Calculated properties

Crystal; Case; Functional; Shortest Ni-Al distance from the solute [Å]; Shortest Ni-Sc distance from the solute [Å]; Bader charge of the Ni solute [e]; Voronoi volume of the Ni solute [Å³]
Ni-for-Al substitution at the Σ3 (112)[1-10] STGB of L1_2 Al3Sc; solute at its minimum-energy site, area per solute 1.64 nm²; r²SCAN; 2.51; 2.74; -1.60; 14.7